Simulation summary

Ta2Si [I4/mcm]
functional: r2SCAN
adhesion work on the Mg(0001) surface (r2SCAN meta-GGA): 2.64 J/m²

L12 YAl3 [Pm-3m], partner: Mg(0001), face: (1 1 1)
functional: r2SCAN
adhesion work on the Mg(0001) surface (r2SCAN meta-GGA): 1.63 J/m²
r2SCAN wetting ratio with Mg(0001): 1.333
interfacial energy with Mg(0001) (r2SCAN): 0.26 J/m²

Li2MgGa [F-43m], partner: Mg(0001), face: (1 1 0)
functional: r2SCAN
adhesion work on the Mg(0001) surface (r2SCAN meta-GGA): 1.29 J/m²

Sc6SiS4 [Cmcm]
functional: r2SCAN
adhesion work on the Mg(0001) surface (r2SCAN meta-GGA): 1.24 J/m²
r2SCAN wetting ratio with Mg(0001): 1.017

MgNiSi2 [P21/m]
functional: r2SCAN
adhesion work on the Mg(0001) surface (r2SCAN meta-GGA): 1.42 J/m²
interfacial energy with Mg(0001) (r2SCAN): 0.33 J/m²
r2SCAN wetting ratio with Mg(0001): 1.159

SrMgAg2 [P63/mmc]
functional: r2SCAN
adhesion work on the Mg(0001) surface (r2SCAN meta-GGA): 1.22 J/m²
r2SCAN wetting ratio with Mg(0001): 0.998